crystal; symmetry; system; functional; remark; result
the gas-phase dissociative electron attachment e⁻ + WF5(SMe) → WF5 + SMe⁻; -; -; PBE0-D3(BJ)//ωB97X-D3(BJ); not checked against measurements; reaction threshold energy from thermochemistry at 0 K 0.65 eV
the sublimation Ga2(NiPr2)2H4(s) → Ga2(NiPr2)2H4(g); -; molecular crystal, space group C2/c, 2 formula units per primitive cell, hypothetical packing copied from the Al analogue; rev-vdW-DF2; "this method missed its lab check on differences between like compounds; probably too high, as the crystal has no thermal expansion or disorder; a very soft mode may overstate the entropy and pressure"; entropy of sublimation at 298 K and 1 bar 216 J/(mol K)
bare (0001)-oriented cobalt surface; -; reacted XeF2 (split into Xe (with no bond to the surface) and 2 × F (on Co)), surface coverage 1.19 nm⁻²; r²SCAN on r²SCAN+rVV10 geometries; other products may be lower; work function after adsorption 4.89 eV
a stack of pseudomorphic In0.5Ga0.5As on InP(001); -; interface 2; DFT-HSE06; "the alloy is an ordered stand-in; this method missed its lab check"; valence band offset (VBM of In0.5Ga0.5As less that of InP) 0.46 eV
cubic Y2O3; Ia-3; N on O's site next to interstitial H, in its lowest form at each charge; DFT-HSE06; "the pair may not be bound; the supercell may bias an open shell's anisotropy; not checked against measurements"; "ε(+3/0) − E_VBM at ΔV/V = -1.5% (hydrostatic) 1.224 eV; ε(+3/0) − E_VBM at ΔV/V = +1.5% (hydrostatic) 1.285 eV; (+3/0) transition level above the valence band maximum under -2% biaxial (001) in-plane strain, for the lowest-energy orientation 1.237 eV; (+3/0) transition level above the valence band maximum under +2% biaxial (001) in-plane strain, for the lowest-energy orientation 1.296 eV; Fermi level above EV at which the stable charge state changes between +3 and 0, for the lowest-energy defect orientation at -1% strain under uniaxial stress along [110] 1.254 eV; Fermi level above EV at which the stable charge state changes between +3 and 0, for the lowest-energy defect orientation at +1% strain under uniaxial stress along [110] 1.264 eV"
Cu; Fm-3m; Si on Cu's site at the top of the slip by 1/6[11-2] on (111); DFT-r2SCAN; not checked against measurements; "ΔE_seg (site adjacent to the fault plane, nearest position, negative = segregation favored) -0.062 eV; Δγ per 1% of sites (dilute random solution estimate) -4.8 mJ/m²"
Ru (0001), bare; -; "reaction [C2H5O]* + Ru(PhEt)(Et-chd) → [C2H5O]Ru(PhEt)* + Et-chd (Ru(PhEt)(Et-chd) = (1-ethyl-1,4-cyclohexadiene)(ethylbenzene)ruthenium) at a full inhibitor layer of ethanol (bound by EtOH → C2H5O* + ½ H2; 5.7 per nm²), A = 1.57 nm², P = 10 Pa"; transition-state theory on optB88-vdW//r²SCAN+rVV10; "not checked against measurements; from a constrained structure, not a true saddle; the products lie above the transition state; with estimated vibrations"; "Arrhenius activation energy for reaction from the adsorbed state (250 °C) 2.15 eV; log10 of the surface reaction rate constant relative to the adsorbed state, k in s⁻¹, T = 250 °C -5.7; log10 of the reactive uptake coefficient at 250 °C -27.8"
amorphous WO3 with 4.1 OH/nm² (model of the native oxide on W); -; tricarbonyl(2,3-dimethylbutadiene)ruthenium adsorbed, surface cell area 1.46 nm²; optB88-vdW//r²SCAN+rVV10; "not checked against measurements; one patch of a glass that a learned potential made"; adsorption energy of the intact molecule, negative when bound -1.00 eV
bixbyite In2O3; Ia-3, #206; H interstitial complexed with a native O interstitial (H_i–O_i), charge -1, atom: In with 6 O at 2.03 to 2.22 Å, 4.2 Å from the defect; HSE06 ΔSCF on r²SCAN geometries; such values missed their lab check, which had only other elements; "In 3d core-level shift relative to the same site in the perfect crystal -0.52 eV; In 3d core-level shift with respect to the site-averaged pristine bulk value -0.56 eV"
GaAs:S (F-43m, N_S = 8.1×10²⁰ cm⁻³, 3.7% of As sites); -; periodically repeated neutral dopants, lattice constants fixed at the undoped r2SCAN values, no SOC; TASK on r²SCAN geometries; not checked against measurements; "band velocity renormalization v/v_undoped at the Fermi surface (corrected for Brillouin-zone folding) 0.90; Bloch spectral weight of the unfolded band at the Fermi level EF 89 %; S-derived fraction of the band at the Fermi level EF 5.6 %; projected weight of the undoped band on the atom to be replaced, at the Fermi surface 1.4 %"
OH-terminated amorphous SiO2 (4.1 OH nm⁻²); -; "reaction O-[C4H12NSi]* + MoO2Cl2 → O-MoOCl2(O[C4H12NSi])* at a full inhibitor layer of bis(dimethylamino)dimethylsilane (bound by SiMe2(NMe2)2 + H* → SiC4H12N* + C2H7N; 2.1 per nm²), A = 1.45 nm², P = 10 Pa"; transition-state theory on r²SCAN+rVV10; "not checked against measurements; one patch of a glass that a learned potential made; the slab has a lower form; with estimated vibrations"; "log10 of the prefactor of the reaction from the adsorbed state in s⁻¹ at 400 °C 13.2; log10 of the surface reaction rate constant relative to the adsorbed state, k in s⁻¹, T = 400 °C -2.1"
silicon (100) surface, 2×1 dimer reconstruction, with one chlorine atom on each dimer atom; -; reaction Cl* + Si2H6 → SiH3* + SiH3Cl, A = 1.18 nm², P = 10 Pa; transition-state theory on r²SCAN+rVV10; "this method missed its lab check on sticking probabilities; a higher saddle may lie on the way; a lower, reacted state exists; the saddle covers only part of the step; with estimated vibrations"; "log10 of the prefactor of the reaction from the adsorbed state in s⁻¹ at 250 °C 11.1; log10 of the surface reaction rate constant relative to the adsorbed state, k in s⁻¹, T = 250 °C -11.6"
aqueous cleavage of the In-O bond of In(OH)2(H2O)-OGa(OH)2(H2O) (a cluster model of an oxide of In, Ga, Zn or Sn, such as IGZO or ITO) by HF with H3O⁺; -; microsolvated by 3 additional waters, etchant at 1 mol L⁻¹ with its components already associated, alternative to the lowest-energy path found, new group first adds to the metal; PBE0-D3(BJ)/SMD//B3LYP-D4; "this method missed its lab check; the metal has fewer neighbors than in many solids, so may react far more easily than its film; the metal may hold too few waters; ωB97M-V's barriers on metals are below measured ones; forms with a further bridge, which can be much lower, were left out"; ΔG‡(25 °C, largest rise from reactants or any earlier minimum) 47.1 kJ mol⁻¹
gas-phase reaction SnH3F → SnH2F + H; -; -; a collision-limit estimate on ωB97M(2)//PBE0-D3(BJ); not checked against measurements; "log10 of an upper bound on the high-pressure rate constant in s⁻¹ at 200 °C -17.8; log10 of an upper bound on the high-pressure rate constant in s⁻¹ at 300 °C -11.7; log10 of an upper bound on the high-pressure rate constant in s⁻¹ at 400 °C -7.4"
isolated Al⁰–Mn⁰ atom pair; -; lowest-lying state found, central collision (b = 0), energy in the centre-of-mass frame; scalar-relativistic ωB97M-V; not checked against measurements; "r_min(E = 1000 eV) 0.4352 Å; r_min(E = 3000 eV) 0.2867 Å"
amorphous InGaZnO_x (In/Ga/Zn molar ratio 1/1/2); -; "In atom (neighbours O at 2.12, 2.15, 2.17, 2.22, 2.39 and 2.54 Å; nearest metal Zn at 2.87 Å; 4.62 Å from the defect) at an O vacancy (charge +1; the missing O was bonded to 1 In and 2 Zn; nearest metals Zn at 2.0 Å, Zn at 2.3 Å, In at 2.3 Å, Ga at 3.3 Å and Ga at 3.5 Å)"; HSE06 on r²SCAN geometries; "not checked against measurements; a learned potential made the glass; it may ionize in a larger cell; this method's Ga and In couplings were 30 to 70% too small in two measured radicals; the isotropic part lacks core polarization; this form is never the stable one in HSE06"; "isotropic hyperfine interaction with the indium-115 nucleus 189 MHz; ¹¹⁵In hyperfine interaction along the principal axis of weakest coupling 187 MHz; principal hyperfine parameter Aii of ¹¹⁵In (second largest in magnitude) 188 MHz; largest-magnitude principal value of the ¹¹⁵In hyperfine tensor 192 MHz"
surface reaction Si(CH3)3(OC(CH3)(CHC(CH3)(O)))(ads) → Si(CH3)2(OC(CH3)(CHC(CH3)(O)))(ads) + CH3(ads) on Ir(111); -; -; rev-vdW-DF2; -; "TS Si···C distance (bond cleavage) 2.02 Å; rigid-slab imaginary frequency at the first-order saddle point, given as a positive number 214 cm-1; Bader charge on the adsorbate in the transition state (net) -0.28 e; ZPVE correction to the forward barrier height -0.07 eV"
Cl substituting for Al at the coincidence interface of Al-terminated θ-CuAl2(001) with Ti(0001); -; one solute atom per 1.08 nm², with Ti strained 0.1% and -3.6% to fit a 3:15 surface-cell match at 15° rotation; RPBE; "the same calculation in r2SCAN missed its lab check; an idealized interface, with no sites tried inside the Ti; the partner has distorted; the interface was relaxed in a higher electronic state; the conductor would break within itself first"; change in ideal work of separation per segregant atom, Rice-Wang thermodynamic model, segregant on the Ti fracture surface (negative if embrittling) -2.42 eV
a-ZrF4; -; reaction Zr* + F* + Sn(acac)2(g) → Zr(acac)* + SnF(acac)(g) at a top Zr atom (originally bonded to 6 F), 1.39 nm² supercell; rev-vdW-DF2//r²SCAN+rVV10; "not checked against measurements; one site of one small amorphous model"; ligand uptake energy (negative = exothermic) -0.77 eV
Ta; P4_2/mnm, #136; Ru_i diffusion; DFT-r2SCAN; this method missed its lab check; energy of the highest transition state relative to the substitutional impurity 4.44 eV
wurtzite AlN; P63mc; interstitial Ni; G0W0@r²SCAN + r²SCAN relaxation energies; "a lower state may be missing; less sure for a partly filled d or f shell; the host's gap may be too narrow; not converged with the cell's size; not checked against measurements"; (1+/0) donor level above the valence band 3.19 eV
melt-quenched amorphous InGaZnO4 (quench rate 270 K/ps); -; "O atom (bonded to 2 In and 2 Zn; 3.98 Å from the defect) at interstitial H (charge +1; as a hydroxyl; nearest metals Ga at 2.4 Å, Zn at 2.5 Å, Zn at 2.6 Å, In at 2.9 Å and Zn at 2.9 Å)"; LAK on r²SCAN geometries; "such values missed their lab check; a learned potential made the glass; includes a lasting rearrangement of the glass"; NQCC C_Q for ¹⁷O 2.09 MHz
amorphous In-Ga-Zn oxide (In:Ga:Zn = 1:2:1); -; "In atom (neighbours O at 2.05, 2.09, 2.13, 2.19, 2.23 and 2.59 Å; nearest metal Ga at 2.79 Å; 4.06 Å from the defect) at interstitial H (charge 0; as H on metal; nearest metals Zn at 1.7 Å, Ga at 2.3 Å, Ga at 2.6 Å, Ga at 2.9 Å and Ga at 3.0 Å)"; HSE06 on r²SCAN geometries; "a learned potential made the glass; this method's Ga and In couplings were 30 to 70% too small in two measured radicals; the isotropic part lacks core polarization; this form is never the stable one in HSE06"; "isotropic hyperfine interaction with the indium-115 nucleus -18.6 MHz; ¹¹⁵In hyperfine interaction along the principal axis of weakest coupling -15.7 MHz; principal hyperfine parameter Aii of ¹¹⁵In (second largest in magnitude) -19.8 MHz; largest-magnitude principal value of the ¹¹⁵In hyperfine tensor -20.3 MHz"
an extra Ga atom in hydrogenated amorphous silicon carbonitride (SiCN:H) with 21% H; -; charge +3, mean over cells' lowest sites; DFT-r2SCAN; "the glass is a bond-switching model; the guest binds to a flaw of the glass in some cells"; "atoms-in-molecules (AIM) charge on Ga 1.44 e; net magnetic moment (spin) 0 μ_B"